Calculated properties

TiNi$_4$ (I4/m), (110) surface plane, slab thickness = 7.9 Å by HSE12s → work function 4.18 eV
Co$_3$Ni$_5$Ge$_8$ (Pm), antimony-on-germanium substitution (SbGe) (site 2 of 8), 1 in every 16 substituted by HSE06 → substitutional energy 0.32 eV
ordered Sc$_{0.5}$Ga$_{0.25}$Al$_{0.25}$N (I$\bar{4}$), neutral nitrogen interstitial (N$_\text{i}$), vs. pure elements, 32 atoms/cell by r²SCAN+D3(BJ) (remark: doubtful: it includes the strain energy of another functional's geometry) → defect formation enthalpy ΔH$_f$ 2.48 eV
YInV$_2$O$_8$ (I$\bar{4}$m2) by PET-MAD-S 1.6 (machine-learned potential) (remark: without LO-TO splitting) → highest phonon wavenumber at q = 0 (without LO–TO splitting) 926 cm^-1
Y$_2$ScIn$_3$Se$_6$ (C2/m), (010) surface plane, slab thickness = 6.0 Å by PBEsol → CBM depth below vacuum 3.56 eV
ZrAg$_5$ (P4/mmm), (110) surface plane, slab thickness = 6.2 Å by LDA → work function 4.22 eV
In3Te2SeS (P-1) by r²SCAN → D$_{calc}$ 6.093 g/cm^3, average nearest-neighbor distance 2.780 Å, unit cell dimension a 7.014 Å, b lattice parameter 8.157 Å, lattice parameter c 8.217 Å, average nearest-neighbor distance around S (CN = 5) 2.815 Å
BaLa$_5$Sb$_6$ (C2/m), (010) surface plane, slab thickness = 13.9 Å by HSEsol → work function 4.00 eV
Mg$_3$Zn$_3$S$_4$Te$_2$ (P3m1), neutral vacant magnesium site (VMg) (site 3 of 3), vs. pure elements, 36 atoms/cell by PBEsol → defect formation enthalpy ΔH$_f$ 2.19 eV
Y$_3$Bi$_2$S (P$\bar{3}$m1) by HSEsol → DOS within ~0.2 eV of E$_F$ 0.270 states/eV per atom
Al$_3$PAsSb (P3m1), at a (0001) biaxial strain of +2.4%, indices referred to the ordered structure's axes by r²SCAN0 → theoretical widest gap in the density of states around E$_F$ 2.257 eV, theoretical HOMO-LUMO gap 2.257 eV
BaPd2Ga (R-3m) by r²SCAN → formation energy from the elements -0.72 eV per atom
Be$_2$Y$_2$SiO$_7$ (P$\bar{4}$2$_1$m), (100) surface plane, slab thickness = 10.9 Å by optB86b-vdW (remark: doubtful: it includes the strain energy of another functional's geometry) → γ$_{surf}$ 1.55 J/m2
Cs2VBr6 (Fm-3m), Sb substituting for V, 1 in 4 by HSE06 → total spin moment per cell 4 Bohr magnetons, highest spin moment of any atom 1.389 Bohr magnetons
Ti$_5$Si (R32), neutral interstitial nitrogen (N$_\text{i}$), 24-atom supercell, Ti-rich conditions by r²SCAN → defect formation enthalpy ΔH$_f$ -2.41 eV
Na$_3$Cu$_3$P$_2$Se$_7$S (P1) by PBEsol+D3 (remark: doubtful) → orientationally averaged effective hole mass (harmonic average) 1.016 m₀
Fe2CoPd9 (P4/mmm), Ni substituting for Co, 1 in 4 by r²SCAN → substitutional energy -0.14 eV
NbCoTe$_2$ (P3m1), two-dimensional crystal, 1 ML by HSE03 → theoretical E$_g$ 0.78 eV
Sr$_3$NiPtO$_6$ (R$\bar{3}$c), neutral interstitial fluorine (F$_\text{i}$), supercell size: 44 atoms by HSE06 (remark: doubtful: the result may owe much to the strain of another method's geometry) → theoretical widest gap in the density of states around E$_F$ 3.280 eV, theoretical HOMO-LUMO gap 0.157 eV
Zr$_2$Pd$_4$ZnAl (P$\bar{3}$m1), (10$\bar{1}$0) surface plane, slab thickness = 7.4 Å by vdW-DF3-opt2 → theoretical E$_g$ 0.00 eV
Co2NiAl3 (P3m1), (11-20) surface, 8.1 Å film by HSE06 (remark: doubtful) → work function 4.21 eV
RbAlSbH (R3m), neutral H vacancy, 32-atom cell by r²SCAN+D3(BJ)-ATM → theoretical widest gap in the density of states around E$_F$ 0.631 eV, theoretical HOMO-LUMO gap 0.631 eV
Hf2Ni2Sn (P42/mnm) by r²SCAN → formation energy from the elements -0.58 eV per atom
Fe5O8 (C2/m), (100) surface, 9.5 Å film by HSE12s (remark: doubtful: this k-mesh is coarse for a metal) → CBM depth below vacuum 3.04 eV